With PW6B95-D3(BJ)//ωB97X-D3(BJ), we obtain for the entrance-channel complex of the gas-phase MoO₂Br₂ + In(CH₃)₃ → MoO₂(CH₃)Br + In(CH₃)₂Br exchange reaction (spin-zero state) (remark: not checked against measurements) a 298 K enthalpy referenced to the isolated reactants of -27.5 kJ mol⁻¹.
With B3LYP-D4/C-PCM, we obtain for the second transition state in the aqueous cleavage of the Ge-Ge bond of GeH₂(GeH₃)-GeH₃ (a cluster model of germanium) by OH⁻ (1 further explicit water, etchant at 1 mol/L, direct path with no adduct; at this point: H transfer) a r(Ge–Ge_leaving) of 4.051 angstrom and an imaginary frequency (absolute value) of 1253 cm^-1.
With r2SCAN, we obtain for a Li–N defect pair (Liᵢ–N_O) in β-Ga₂O₃ (q = 0, 4-fold coordinated O site, host O–Ga bond lengths 1.87–2.07 Å) (remark: such values missed their lab check) an initial-state shift in O 1s core-electron binding energy (ΔCEBE) from its perfect-crystal value, for a single atom 4.1 Å from the defect center of -0.19 eV.
Calculations on a Ti–F defect pair (Ti_Hf–F_O) in hafnon (HfSiO₄) (charge 0, spin 1/2, about Cs symmetry, nucleus: Si with 4 O at 1.63 to 1.64 Å, 3.58 Å from the atom with the most spin) with r2SCAN on HSE06 geometries (remark: the isotropic part lacks core polarization) yield a ²⁹Si Fermi contact term of -4.01 MHz and a ²⁹Si dipolar hyperfine coupling T (A∥ = a_iso + 2T) of -0.49 MHz.
With RPBE//r2SCAN+rVV10, we obtain for the reaction O(surface) + H2S(g) → S(surface) + H2O(g) on initially bare α-quartz SiO2(0001), closed by siloxane bridges, after replacing 7.0 O per nm² by S (periodic surface cell, 1.44 nm² in area) (remark: not checked against measurements) a coverage-averaged reaction energy, 0 → this coverage of 1.06 eV and an avg. reaction energy, initial coverage 4.9 nm⁻², final coverage as stated of 1.21 eV.
Calculations on a single Pd adatom at a type-A step edge (square microfacet) of Au(111) with transition-state theory on PBEsol with r2SCAN+rVV10's prefactor (remark: the same calculation in r2SCAN+rVV10 missed its lab check on barriers) yield a single-path rate of adatom descent at the step via the hopping mechanism at 25 °C of 170 s⁻¹, a single-path rate of adatom descent at the step via the hopping mechanism at 100 °C of 18000 s⁻¹, a single-path rate of adatom descent at the step via the hopping mechanism at 250 °C of 3.8e+06 s⁻¹ and a single-path rate of adatom descent at the step via the hopping mechanism at 400 °C of 7.4e+07 s⁻¹.
With r2SCAN+rVV10//rev-vdW-DF2, we obtain for AlCl* on Rh(111) at an AlCl precoverage of 9.9 nm⁻² (slab area 1.01 × 10⁻¹⁴ cm² per cell) (remark: the same calculation in rev-vdW-DF2 missed its lab check on clean surfaces; the layer rearranges into a higher form than its reference, and a lower one may exist; the slab's lower magnetic state isn't used) an energy of adsorption (negative = exothermic) of -1.77 eV and an adsorption energy penalty vs. the clean surface (positive = weaker binding) of 2.10 eV.
Calculations on the loss of H₂O from ZrCl₄(OH₂) to give ZrCl₄ in the gas phase with CCSD(T)//ωB97X-D3(BJ) (remark: not checked against measurements) yield a bond cleavage energy at 0 K of 0.62 eV.